Calculated properties

| Formula | Method | Remark | Adatom migration barrier for hopping in the most favorable direction [eV] |
|---|---|---|---|
| single tungsten adatom on iridium (111) subjected to 1.5% in-plane biaxial compression | r2SCAN+rVV10 | not checked against measurements | 0.639 |
| single W adatom on Cu(100) with 0.25 ML Ta substituted into the top layer | r2SCAN+rVV10 | not checked against measurements; a lower site may have been missed; the adatom is metastable, as it's lower once it enters or rearranges the surface; it may sink or react before it hops; the adatom is partly embedded, or the surface buckles under it; probably depends on the cell's size; the added element's arrangement is assumed | 0.573 |
| single silver adatom on ruthenium (0001) subjected to 1.5% in-plane biaxial compression | r2SCAN+rVV10 | not checked against measurements; the program warned about an electronic state | 0.065 |